Formula, Symmetry, System, Functional, Remark, Result
Hf₄ZnInN₂, P-6m2, "neutral Hf_Zn, 32-atom supercell, elemental reference states", LDA, doubtful: it includes the strain energy of another functional's geometry, defect formation energy 0.59 eV
InGa₂Al₃SbP₅, R3, -, mBJ, -, electron band mass 0.19 mₑ